Simulation summary

Cs2RuO3 (space group P-62c) by r2SCAN+rVV10 → ΔEf -1.4 eV per atom
C6H9F6NdO9 (space group P-1) by r2SCAN+rVV10 → ΔEf -1.4 eV per atom
ZnAuZrMg (space group F-43m) by r2SCAN → ΔEf -0.5 eV per atom
InAu5Sb (space group P4/mmm) by r2SCAN → ΔEf 0.0 eV per atom
C18H16N14O2Zn (space group P-1) by r2SCAN+rVV10 → ΔEf -0.1 eV per atom
barium disulfide (space group Immm) by r2SCAN+rVV10 → ΔEf -1.6 eV per atom
Zn4Au2Sc (space group P4_2/mnm) by r2SCAN → ΔEf -0.4 eV per atom
VBiKCl6 (space group P-31c) by r2SCAN+U+rVV10 → ΔEf -1.6 eV per atom
Sn5Al2Ba5 (space group C2/m) by r2SCAN → ΔEf -0.6 eV per atom
Li4MgTeO6 (space group C2) by r2SCAN → ΔEf -2.1 eV per atom
Sr3Zn4Al2 (space group C2/m) by r2SCAN → ΔEf -0.3 eV per atom
InPdSr4 (space group C2/c) by r2SCAN → ΔEf -0.4 eV per atom
Rb3FeP2O8 (space group C2/m) by r2SCAN+U → ΔEf -2.4 eV per atom
SnAl3Ba4 (space group Pmm2) by r2SCAN → ΔEf -0.4 eV per atom
InCu4Ho (space group F-43m) by r2SCAN → ΔEf -0.3 eV per atom
Nb10Ba9O30 (space group P-1) by r2SCAN → ΔEf -3.1 eV per atom